According to MACE-MPA-0 (machine-learned potential), Sc6InAgZn4 (I4/mmm) has a bulk modulus of 64 GPa.
At the HISS level, Mg6Pd2Zn (P-3m1) shows a volume of 18 Å³/atom.
At the PET-OMat-S (machine-learned potential) level, BaSiN2 (I-42d) (+0.8% biaxial strain in the (110) plane) shows a min. optical phonon freq. at Γ (imag. as negative) of 89.85 1/cm.
At the hybrid DFT (HSE06) level, scheelite-type BaWO4 (I41/a) (at 4.5 GPa) shows a computed VBM–CBM gap of 6.3 eV.
According to MN12-SX, Cs2MgCl4 (I4/mmm) has a computed VBM–CBM gap of 5.5 eV.
According to HSE12s, Ba2Br5 (Ibam) has a DOS near EF (about ±0.4 eV) of 0.170 states/eV per atom.
According to DFT (r2SCAN), Pt2IrAg (Pmmm) has a volume of 15 Å³/atom.
According to DFT (PBEsol), Na2YbCl4 (I4/mmm) (remark: without LO-TO splitting) has a highest Γ-point phonon frequency of 271 1/cm.
At the rigid-ion Morse (force field) level, TiGeO4 (I-4m2) (-1.2% biaxial strain in the (110) plane) (remark: without LO-TO splitting) shows a highest Γ-point phonon frequency of 836 1/cm.
According to r2SCAN+rVV10, NbTaCo (Imma) has a volume of 15 Å³/atom.
At the DFT (PBEsol) level, Sc6SiGe2Se3 (C2/m) shows a formation energy from the elements of -1.3 eV/atom.
At the DFT (PBEsol) level, HfTiFe4 (F-43m) (remark: doubtful) shows a volume of 13 Å³/atom.
According to hybrid DFT (HSE06), SrO (strontium oxide) (P6_3/mmc) has a computed VBM–CBM gap of 4.5 eV. When SrO (Fm-3m) is measured, the band gap is 5.7 eV.
At the HISS level, YPd5Sn (P4/mmm) shows a volume of 18 Å³/atom.
At the DFT (r2SCAN) level, ottemannite (tin sesquisulfide) (+1.5% uniaxial deformation along [010], cell otherwise fixed) shows an E(ε) − E(0) of 1.533 meV atom⁻¹ and a uniaxial stress (tension positive) of 1.297 GPa.
At the DFT (r2SCAN) level, In4Al2PSb5 (P3m1) (-3% biaxial strain in the (0001) plane) shows a min. optical phonon freq. at Γ (imag. as negative) of 24.15 1/cm.